Simulation summary

With scalar-relativistic r2SCAN, we obtain for an isolated pair of neutral Zn and Br atoms (lowest electronic state found, relative to the separate atoms) (remark: not checked against measurements) an interatomic potential at 1.2 Å of 43.16 eV, an interatomic potential at 1.3 Å of 27.18 eV, an interatomic potential at 1.4 Å of 16.71 eV, an interatomic potential at 1.5 Å of 9.807 eV, an interatomic potential at 1.6 Å of 5.261 eV and an interatomic potential at 1.8 Å of 0.402 eV.
Calculations on the reaction of H2O with Si(OH)(OSiH3)2(NHSiH3) in water to give SiH3(OH) and Si(OH)2(OSiH3)(NHSiH3) (non-ionized species at 1 mol·L⁻¹ in pure water, solvent not modeled explicitly) with r2SCAN-D4/SMD//B3LYP-D4 (remark: checked against only a few measurements) yield a ΔG_rxn at 25 °C of 3.1 kJ mol⁻¹.
Calculations on an H atom (of a hydroxyl; nearest O at 0.989 and 1.73 Å; its O has Ga at 1.87 Å (which has 4 O), Zn at 2.00 Å (4 O)) at interstitial H (charge +1; as a hydroxyl; nearest metals Ga at 2.3 Å, Zn at 2.4 Å, Zn at 2.5 Å, Ga at 2.6 Å and Zn at 3.2 Å) in a-InGaZnO4 obtained at a quenching rate of 3 K ps⁻¹ with LAK on r2SCAN geometries (remark: such values missed their lab check, which had only other elements; a learned potential made the glass) yield a ²H quadrupole coupling constant C_Q of 0.218 MHz and a quadrupolar asymmetry of 0.09.
Calculations on the gas-phase reaction Zr(OiPr)4 → ZrH(OiPr)3 + Me2CO with r2SCAN-D4//ωB97M-V (remark: not checked against measurements; the saddle lies below the separated products) yield a single-step enthalpy barrier at 298 K of 175.0 kJ mol⁻¹.
With GGA-PBEsol, we obtain for Si-doped m-HfO2 (P21/c), 6.25 cat% Si (on a (111) polar-phase template at -1% epitaxial strain, in its own energetically favored orientation, one Hf30Si2O64 quasirandom configuration) (remark: not checked against measurements; the monoclinic phase is strongly distorted) a computed electronic band gap (counting any defect levels) of 4.34 eV.
Calculations on diffusion of the interstitial C in bulk C11b WSi2 with GGA-PBEsol (remark: not checked against measurements) yield a migration energy barrier of 0.92 eV.
With GGA-PBEsol, we obtain for tetragonal (P42/nmc) ZrO2:Gd with Gd at a cation-site fraction of 12.5% and compensating V_O at an O-site fraction of 3.12% (on a (111) polar-phase template at +2% epitaxial strain, in its own energetically favored orientation, one Zr28Gd4O62 quasirandom configuration) (remark: the same calculation in r2SCAN+rVV10 missed its lab check; the tetragonal cell is distorted, and is tetragonal only on average) an average clamped static dielectric constant of 41.0, a static κ normal to the film at fixed strain, fourfold axis about 55° off the film normal of 27.2, a smallest eigenvalue of the static εr tensor at zero strain change of 25.6, a second-largest principal static permittivity at constant strain of 33.9 and a highest principal static relative permittivity at constant strain of 63.6.
Calculations on Ni_{Pb} in rhombohedral O6Pb2TiZr in R3m (Wyckoff 3a site, 9-fold coordinated by O, mean neighbour distance 2.77 Å) with r²SCAN (remark: this charge state isn't settled) yield a r_min(Ni–O), charge state q = +1 of 1.80 angstrom, an off-centre displacement of the Ni atom at charge +1 of 1.48 angstrom, a r_min(Ni–O), charge state q = 0 of 1.88 angstrom, an off-centre displacement of the Ni atom at charge 0 of 1.56 angstrom, a r_min(Ni–O), charge state q = -1 of 2.03 angstrom and an off-centre displacement of the Ni atom at charge -1 of 1.60 angstrom.
Calculations on the reaction Si-H + NH3 → Si-NH2 + H2 of one molecule with one Si-H bond in non-crystalline SiCN hydrogenated to 39 at.% H (cell formula Si36N22C28H54) (one representative 1.49 Å bond, attacked Si coordinated by 1 H and 3 C, leaving H by 1 Si) with transition-state theory on r2SCAN+rVV10 (remark: not checked against measurements; the glass is a bond-switching model; may be several orders of magnitude too high; no tunnelling or back reaction) yield a log10 of the rate constant in s⁻¹ from the pre-reaction complex at 25 °C of -14.8 and a base-10 logarithm of the per-bond reaction rate in s⁻¹ under equilibrium with the gas phase (p = 1 bar, T = 25 °C) of -21.6.
With r2SCAN+rVV10, we obtain for Ti on Hf's site in free-standing monolayer 1T-HfSe2 an equilibrium charge state at midgap of 0.00 e.
With LAK on r2SCAN geometries, we obtain for a Zn atom (bonded to 4 O; 3.47 Å from the defect) at an O vacancy (charge 0; the missing O was bonded to 1 In, 2 Ga and 1 Zn; nearest metals Ga at 1.6 Å, Ga at 1.7 Å, Zn at 1.8 Å, In at 2.8 Å and Ga at 3.2 Å) in amorphous In-Ga-Zn-O (In:Ga:Zn = 1:3:6) (remark: such values missed their lab check; a learned potential made the glass) a C_Q(⁶⁷Zn) of 37.1 MHz.
With transition-state theory on r2SCAN+rVV10, we obtain for one Xe atom in carbon-bridged OSG (SiCOH) with bridging CH2:O = 1:3 (model Si32C16O48H32) (at the bottleneck of one simulation cell, in a ring of 8 Si, 1 C and 7 O atoms, centered 1.81 Å from the nearest atom of the unperturbed glass, shortest contact Xe–H 2.71 Å) (remark: not checked against measurements; the glass is a bond-switching model; uncertain by an order of magnitude or more; a real film may be far more permeable) a log10 of that cell's dilute-gas permeability in mol/(m s Pa) at 200 °C of -27.1 and a log10 of that cell's dilute-gas permeability in mol/(m s Pa) at 400 °C of -23.3.